DFT results

formula	space group	case	method	result
Cd2ZnSe2S (310) surface	Cmc21	CdSe-terminated, with CdZnSeS beneath, from the bulk band edges	r2SCAN+rVV10	ionization potential 6.10 eV
Y0.25Pr0.75VO3	Pnma	configurationally random alloy	r2SCAN+U	mean nearest neighbour distances (Y–O) 2.47 Å; mean nearest neighbour distances (Pr–O) 2.54 Å